{"formula": "Mg4RhNi", "sg": "I422", "case": "neutral Ni-on-Mg antisite, 24-atom cell, from the pure elements", "xc": "r2SCAN", "defect formation energy [eV]": 1.20}